compound	functional	remark	rate per path of hopping on the terrace (100 °C) [s⁻¹]	rate per path of hopping on the terrace (250 °C) [s⁻¹]	rate per path of hopping on the terrace (400 °C) [s⁻¹]
isolated Ru adatom at the A step of stepped Pd(111) (square microfacet)	transition-state theory on RPBE with PBEsol's prefactor	the same calculation in r2SCAN+rVV10 missed its lab check on barriers; the adatom is metastable, as it's lower once it enters or rearranges the surface; the slab's magnetism may be an artefact; only a scale, as the barrier is under 3 kT	1.7e+11	3.7e+11	5.7e+11